Relaxed structures from a DFT study of interstitial H at the ⟨100⟩ edge dislocation in Ta (Im-3m)

They can include metastable forms and reference structures, such as a clean host or a free molecule. Learned potentials proposed many of the starting structures, and made any amorphous part.

The defect in the perfect supercell (HTa252), relaxed in PBEsol with the first 40 atoms held:
253
Lattice="22.9729 0 0 11.4865 20.8855 0 0 0 9.2825" pbc="T T T"
Ta 13.127 0 0
Ta 13.127 4.641 0
Ta 11.487 6.962 0
Ta 14.768 6.962 0
Ta 9.846 9.283 0
Ta 13.127 9.283 0
Ta 16.409 9.283 0
Ta 21.332 11.603 0
Ta 27.896 11.603 0
Ta 22.973 13.924 0
Ta 26.255 13.924 0
Ta 24.614 16.244 0
Ta 13.127 2.321 2.321
Ta 13.127 6.962 2.321
Ta 11.487 9.283 2.321
Ta 14.768 9.283 2.321
Ta 6.564 11.603 2.321
Ta 19.691 11.603 2.321
Ta 24.614 13.924 2.321
Ta 24.614 18.565 2.321
Ta 13.127 0 4.641
Ta 13.127 4.641 4.641
Ta 11.487 6.962 4.641
Ta 14.768 6.962 4.641
Ta 9.846 9.283 4.641
Ta 13.127 9.283 4.641
Ta 16.409 9.283 4.641
Ta 21.332 11.603 4.641
Ta 27.896 11.603 4.641
Ta 22.973 13.924 4.641
Ta 26.255 13.924 4.641
Ta 24.614 16.244 4.641
Ta 13.127 2.321 6.962
Ta 13.127 6.962 6.962
Ta 11.487 9.283 6.962
Ta 14.768 9.283 6.962
Ta 6.564 11.603 6.962
Ta 19.691 11.603 6.962
Ta 24.614 13.924 6.962
Ta 24.614 18.565 6.962
Ta 9.847 0 0.001
Ta 16.408 0.001 0
Ta 4.929 2.322 0.002
Ta 8.207 2.321 0
Ta 11.487 2.321 0
Ta 14.767 2.321 0
Ta 21.326 2.322 0.001
Ta 6.566 4.641 0.001
Ta 9.847 4.642 0
Ta 16.408 4.642 0
Ta 19.689 4.641 0.001
Ta 3.287 4.66 0
Ta 4.926 6.966 0
Ta 8.206 6.963 0.001
Ta 18.048 6.963 0.001
Ta 21.329 6.965 0
Ta 24.614 6.972 0
Ta 6.565 9.284 0
Ta 19.689 9.284 0
Ta 22.973 9.286 0
Ta 26.255 9.286 0
Ta 8.205 11.603 0.001
Ta 11.487 11.603 0
Ta 14.768 11.602 0
Ta 18.051 11.603 0
Ta 24.614 11.605 0
Ta 9.845 13.922 0.001
Ta 13.128 13.921 0.001
Ta 16.41 13.922 0
Ta 19.692 13.923 0.001
Ta 29.536 13.923 0.001
Ta 11.488 16.239 0
Ta 14.768 16.239 0
Ta 18.053 16.241 0.001
Ta 21.334 16.243 0
Ta 27.894 16.243 0
Ta 31.175 16.241 0.001
Ta 19.695 18.564 0
Ta 22.974 18.565 0
Ta 26.254 18.565 0
Ta 29.533 18.564 0
H 1.64 0.583 0.58
Ta 4.929 0.001 2.321
Ta 8.207 0 2.321
Ta 11.486 0 2.321
Ta 14.768 0.001 2.321
Ta 18.048 0 2.32
Ta 21.328 0.001 2.318
Ta 3.292 2.335 2.334
Ta 6.566 2.322 2.321
Ta 9.846 2.321 2.321
Ta 16.409 2.322 2.321
Ta 19.69 2.321 2.321
Ta 22.965 2.334 2.334
Ta 4.927 4.644 2.326
Ta 8.207 4.642 2.321
Ta 11.487 4.641 2.321
Ta 14.768 4.641 2.321
Ta 18.048 4.642 2.321
Ta 21.328 4.643 2.324
Ta 24.614 4.647 2.322
Ta 6.566 6.963 2.322
Ta 9.846 6.963 2.321
Ta 16.408 6.963 2.32
Ta 19.689 6.963 2.322
Ta 22.972 6.965 2.322
Ta 26.256 6.965 2.322
Ta 8.206 9.283 2.321
Ta 18.049 9.283 2.321
Ta 21.331 9.284 2.321
Ta 24.614 9.285 2.321
Ta 27.897 9.284 2.32
Ta 9.845 11.603 2.321
Ta 13.128 11.603 2.321
Ta 16.41 11.603 2.321
Ta 22.973 11.604 2.321
Ta 26.255 11.604 2.321
Ta 8.204 13.923 2.321
Ta 11.486 13.923 2.321
Ta 14.769 13.922 2.321
Ta 18.051 13.923 2.321
Ta 21.332 13.923 2.32
Ta 27.896 13.923 2.321
Ta 9.846 16.245 2.322
Ta 13.128 16.243 2.321
Ta 16.409 16.245 2.322
Ta 19.693 16.243 2.321
Ta 22.974 16.244 2.321
Ta 26.254 16.243 2.321
Ta 29.535 16.243 2.321
Ta 11.486 18.56 2.324
Ta 14.768 18.561 2.324
Ta 18.053 18.564 2.321
Ta 21.334 18.564 2.321
Ta 27.893 18.564 2.321
Ta 31.174 18.565 2.321
Ta 13.127 20.869 2.388
Ta 6.566 0 4.638
Ta 9.846 0 4.64
Ta 16.408 0 4.64
Ta 19.689 0.001 4.637
Ta 1.642 2.323 4.647
Ta 4.925 2.326 4.644
Ta 8.206 2.322 4.642
Ta 11.486 2.321 4.641
Ta 14.768 2.321 4.641
Ta 18.048 2.323 4.641
Ta 21.33 2.326 4.643
Ta 3.285 4.647 4.644
Ta 6.566 4.643 4.643
Ta 9.847 4.642 4.641
Ta 16.408 4.642 4.641
Ta 19.689 4.644 4.642
Ta 22.97 4.646 4.643
Ta 4.925 6.965 4.642
Ta 8.206 6.963 4.642
Ta 18.049 6.963 4.642
Ta 21.329 6.965 4.642
Ta 24.614 6.964 4.641
Ta 6.565 9.284 4.641
Ta 19.69 9.284 4.641
Ta 22.972 9.284 4.641
Ta 26.255 9.284 4.641
Ta 8.205 11.603 4.641
Ta 11.486 11.603 4.641
Ta 14.769 11.603 4.641
Ta 18.05 11.603 4.641
Ta 24.614 11.604 4.641
Ta 9.845 13.924 4.641
Ta 13.127 13.923 4.641
Ta 16.411 13.924 4.641
Ta 19.692 13.922 4.641
Ta 29.536 13.922 4.641
Ta 11.485 16.242 4.643
Ta 14.77 16.242 4.643
Ta 18.053 16.242 4.641
Ta 21.334 16.243 4.641
Ta 27.894 16.243 4.641
Ta 31.175 16.242 4.641
Ta 13.127 18.563 4.645
Ta 16.411 18.561 4.641
Ta 19.694 18.563 4.641
Ta 22.974 18.564 4.641
Ta 26.254 18.565 4.641
Ta 29.534 18.563 4.64
Ta 32.817 18.561 4.641
Ta 22.969 -0.002 4.655
Ta 14.771 20.883 4.655
Ta 8.208 0 6.962
Ta 11.486 0 6.962
Ta 14.768 0.001 6.961
Ta 18.046 0 6.96
Ta 3.282 2.327 6.962
Ta 6.567 2.324 6.963
Ta 9.847 2.322 6.962
Ta 16.407 2.322 6.961
Ta 19.687 2.324 6.961
Ta 22.973 2.328 6.96
Ta 4.925 4.644 6.963
Ta 8.207 4.643 6.962
Ta 11.487 4.642 6.962
Ta 14.768 4.642 6.962
Ta 18.048 4.642 6.961
Ta 21.329 4.645 6.962
Ta 24.614 4.649 6.963
Ta 6.566 6.964 6.963
Ta 9.847 6.963 6.962
Ta 16.408 6.962 6.962
Ta 19.688 6.964 6.962
Ta 22.972 6.966 6.96
Ta 26.255 6.966 6.96
Ta 8.206 9.283 6.962
Ta 18.049 9.283 6.963
Ta 21.331 9.285 6.962
Ta 24.614 9.287 6.961
Ta 27.897 9.284 6.962
Ta 9.846 11.602 6.962
Ta 13.127 11.602 6.962
Ta 16.41 11.603 6.962
Ta 22.973 11.604 6.961
Ta 26.255 11.604 6.961
Ta 8.203 13.922 6.962
Ta 11.486 13.921 6.961
Ta 14.769 13.921 6.961
Ta 18.052 13.922 6.962
Ta 21.333 13.923 6.962
Ta 27.895 13.923 6.962
Ta 9.844 16.241 6.961
Ta 13.128 16.239 6.961
Ta 16.411 16.241 6.962
Ta 19.694 16.243 6.961
Ta 22.974 16.244 6.962
Ta 26.254 16.244 6.962
Ta 29.534 16.243 6.961
Ta 11.482 18.56 6.962
Ta 14.772 18.561 6.962
Ta 18.057 18.56 6.959
Ta 21.335 18.564 6.961
Ta 27.893 18.564 6.961
Ta 31.17 18.56 6.957
Ta 13.128 20.88 6.952
Ta 16.424 20.882 6.954
Ta 32.802 20.882 6.953
Ta 18.047 2.321 9.281
Ta 1.641 2.391 9.269
Ta 22.967 4.66 9.281
Ta 13.127 18.545 9.278
Ta 16.423 18.553 9.28
Ta 32.803 18.553 9.279
Ta 14.827 20.86 9.26
Ta 18.056 20.882 9.28
Ta 31.171 20.883 9.279
Ta 34.4 20.86 9.258
